Simulation summary

compound; symmetry; system; theory; result
Ge1 Pt1 Si1; F-43m; -; TM; formation energy per atom 0.0 eV atom⁻¹
GaAl4N2As3; R3m; +1.5% biaxial strain in the (0001) plane, other dimensions held; DFT (PBEsol); frequency of the lowest Γ-point optical mode (negative values denote imaginary frequencies) 47.65 cm^-1